Crystal & Space group & Theory & Result \\
\hline
C14H15ClN2 & #4 & r2SCAN+rVV10 & m*_h,a 3.8 m_0; m*_h,b 9.9 m_0 \\
RbNb2PSe10 & Pc & r2SCAN+rVV10 & effective mass of holes at 3° to the a-axis 1.4 m_0; hole eff. mass (3° from ab-plane normal) 2.4 m_0; m*_h,b 22 m_0 \\
NaH2PO4 & #14 & r2SCAN & effective mass of holes at 17° to the bc-plane normal 12 m_0; valence-band hole effective mass at an angle of 17° to c 23 m_0 \\
AcMn2PaO8 & I-4 & r2SCAN+U & in-plane (ab) hole effective mass 2.4 m_0; hole effective mass along the c axis 43 m_0 \\
Y2(SeO4)3 & #167 & r2SCAN & in-plane (ab) hole effective mass 12 m_0; hole effective mass along the c axis 9.2 m_0 \\
Sn2GeSi & #122 & r2SCAN & in-plane (ab) hole effective mass 0.24 m_0; hole effective mass along the c axis 0.24 m_0 \\
K2Tl(HF2)F4 & #2 & r2SCAN & effective hole mass 4° away from the [1−10] direction 3.0 m_0; effective mass of holes at 29° to the bc-plane normal 5.5 m_0; hole eff. mass (4° from ab-plane normal) 45 m_0 \\
YInSe3 & #160 & r2SCAN+rVV10 & in-plane (ab) hole effective mass 0.74 m_0; hole effective mass along the c axis 11 m_0 \\
RbMoBr3Cl3 & #8 & r2SCAN+U+rVV10 & m*_h,b 3.3 m_0; effective mass of holes at 16° to the a-axis 3.8 m_0; hole eff. mass (16° from ab-plane normal) 14 m_0 \\
C14H12O2S2 & P-1 & r2SCAN+rVV10 & effective mass of holes at 5° to the b-axis 3.9 m_0; effective mass of holes at 5° to the bc-plane normal 18 m_0 \\
NH4ZrSnF7 & Pmna & r2SCAN & m*_h,b 2.3 m_0; hole effective mass along the c axis 8.3 m_0; m*_h,a 14 m_0 \\
Cs3Cr2Cl9 & #194 & r2SCAN+U+rVV10 & in-plane (ab) hole effective mass 16 m_0 \\
Tl2SrCrCl6 & #2 & r2SCAN+U+rVV10 & hole effective mass perpendicular to the ab plane 1.1 m_0; effective hole mass 3° away from the [1−10] direction 19 m_0; effective hole mass 3° away from the [110] direction 33 m_0 \\
K2CdGeBr6 & #146 & r2SCAN+rVV10 & in-plane (ab) hole effective mass 0.85 m_0; hole effective mass along the c axis 0.78 m_0 \\
Ag2BiAlSe4 & Pmn21 & r2SCAN+rVV10 & m*_h,a 0.38 m_0; m*_h,b 0.78 m_0; hole effective mass along the c axis 2.2 m_0 \\
Cs2GaP3O10 & #14 & r2SCAN & hole eff. mass (4° from ab-plane normal) 8.9 m_0; effective mass of holes at 4° to the a-axis 15 m_0; m*_h,b 26 m_0 \\